transition-state theory on optB88-vdW//r2SCAN+rVV10 predicts that the reaction HfCp(NMe2)3 → C11H22HfN3* + H* (by C-H scission; HfCp(NMe2)3 = (cyclopentadienyl)tris(dimethylamido)hafnium) at a full inhibitor layer of isopropanol (bound by iPrOH → C3H7O* + ½ H2; 3.4 per nm²) on bare Cu(111) slab (supercell area 1.48 nm², p_gas = 10 Pa) (remark: not checked against measurements; a product has no bond to the surface, and might desorb; assumes that the H is carried off; the inhibitors move aside, over an unknown barrier; with estimated vibrations) has a log10 of the site-normalised net rate (s⁻¹) at 150 °C, parallel reactions not considered of -6.4, a log10 of the site-normalised net rate (s⁻¹) at 250 °C, parallel reactions not considered of -5.7 and a log10 of the site-normalised net rate (s⁻¹) at 350 °C, parallel reactions not considered of -5.2.
transition-state theory on rev-vdW-DF2//r2SCAN+rVV10 predicts that the reaction AlEt3 → AlEt2* + Et* (AlEt3 = triethylaluminium) at a full inhibitor layer of aniline (bound by aniline → C6H6N* + ½ H2; 2.7 per nm²) on bare W(110) (1.48 nm² cell, gas at 10 Pa) (remark: not checked against measurements; an unconfirmed saddle; the product can fall back, so it assumes a further step that takes 1 s; with estimated vibrations) has a log10 of the site-normalised net rate (s⁻¹) at 150 °C, parallel reactions not considered of -21.6, a log10 of the site-normalised net rate (s⁻¹) at 250 °C, parallel reactions not considered of -20.5 and a log10 of the site-normalised net rate (s⁻¹) at 350 °C, parallel reactions not considered of -19.7.
r2SCAN+rVV10 gives the reaction Ta(NtBu)(NMe2)3 → Ta(NtBu)(NMe2)2* + NMe2* (Ta(NtBu)(NMe2)3 = (tert-butylimido)tris(dimethylamido)tantalum) at a full inhibitor layer of butanethiol (bound by BuSH → C4H9S* + ½ H2; 5.7 per nm²) on bare Ru(0001) slab (lateral cell area: 1.57 nm²) (remark: not checked against measurements; a surface atom is drawn up, over an unknown barrier; from a constrained structure, not a true saddle) a ΔE‡ relative to the separated reactants of 6.50 eV, an activation energy from the adsorbed state of 7.26 eV and a shift of the transition-state energy by the inhibitor, inhibited less uninhibited surface, each at its best site of 10.15 eV.
ωB97M-V//r2SCAN+rVV10 predicts that the reaction O-H* + Ru(dmbd)(CO)3 → O-Ru(CO)3(dmbd·H)* (Ru(dmbd)(CO)3 = tricarbonyl(2,3-dimethylbutadiene)ruthenium) on OH-terminated hexagonal La2O3(0001) at a coverage of 10.0 OH nm⁻² (lateral cell area: 1.20 nm²) (remark: r2SCAN+rVV10 missed its lab check on barriers; a lower path may exist; other bonds change too; the slab has a lower form; the surface has many forms, and lower ones may exist) has an activation energy from the adsorbed state of 2.01 eV and a ΔE‡ relative to the separated reactants of 1.14 eV.
transition-state theory on r2SCAN+rVV10 gives the reaction O-[C3H9Si]* + Hf(NO3)4 → O-Hf(NO3)3* + [C3H9Si]NO3 at a full inhibitor layer of (dimethylamino)trimethylsilane (bound by SiMe3(NMe2) + H* → SiC3H9* + C2H7N; 2.5 per nm²), less one molecule per cell, on a-HfO2 (6.7 OH/nm²) (supercell area 1.19 nm², p_gas = 10 Pa) (remark: not checked against measurements; one patch of a glass that a learned potential made; with estimated vibrations) a log10 of the site-normalised net rate (s⁻¹) at 150 °C, parallel reactions not considered of -11.5, a log10 of the site-normalised net rate (s⁻¹) at 250 °C, parallel reactions not considered of -6.8 and a log10 of the site-normalised net rate (s⁻¹) at 350 °C, parallel reactions not considered of -3.8.
transition-state theory on HSE06-D3(BJ)//r2SCAN+rVV10 predicts that H2 adsorbed on amorphous Si3N4 with 4.3 NH2 and 4.3 NH per nm², carrying the product of RuCpEt(CO)2 → RuC9H10O2* (with new covalent bonds) (lateral cell area: 1.16 nm²) (remark: not checked against measurements; one patch of a glass that a learned potential made; the reference surface relaxed to a lower form; the slab has a lower form) has a decadic logarithm of the molecular desorption rate constant in s⁻¹ at 150 °C of 12.8, a decadic logarithm of the molecular desorption rate constant in s⁻¹ at 250 °C of 12.9, a decadic logarithm of the molecular desorption rate constant in s⁻¹ at 350 °C of 12.9 and a decadic logarithm of the molecular desorption rate constant in s⁻¹ at 450 °C of 12.9.
transition-state theory on r2SCAN+rVV10 predicts that the reaction O-H* + Zr(NMe2)4 → O-Zr(NMe2)3* + HNMe2 (Zr(NMe2)4 = tetrakis(dimethylamido)zirconium) at a full inhibitor layer of aniline (bound by aniline + OH* → C6H6N* + H2O; 2.3 per nm²), less one molecule per cell, on hydroxylated m-ZrO2(-111), bridging OH coverage 4.5 nm⁻² (supercell area 1.33 nm², p_gas = 10 Pa) (remark: not checked against measurements; other bonds change too; with estimated vibrations) has a log10 of the site-normalised net rate (s⁻¹) at 150 °C, parallel reactions not considered of 4.2, a log10 of the site-normalised net rate (s⁻¹) at 250 °C, parallel reactions not considered of 4.1 and a log10 of the site-normalised net rate (s⁻¹) at 350 °C, parallel reactions not considered of 4.1.
transition-state theory on rev-vdW-DF2//r2SCAN+rVV10 gives the reaction acetone → acetone* (bound by its C and its O, with one of the surface's OH pulled off it and onto the C in the product's settled form) on amorphous Al2O3 with 7.2 OH per nm² (1.11 nm² cell, gas at 10 Pa) (remark: this method missed its lab check on sticking probabilities; a lower path may exist; includes a surface proton's move; one patch of a glass that a learned potential made; the product can fall back, so it assumes a further step that takes 1 s; the slab has a lower form) a log10 of the site-normalised net rate (s⁻¹) at 150 °C, parallel reactions not considered of -8.6, a log10 of the site-normalised net rate (s⁻¹) at 250 °C, parallel reactions not considered of -9.9, a log10 of the site-normalised net rate (s⁻¹) at 350 °C, parallel reactions not considered of -10.8 and a log10 of the site-normalised net rate (s⁻¹) at 450 °C, parallel reactions not considered of -11.4.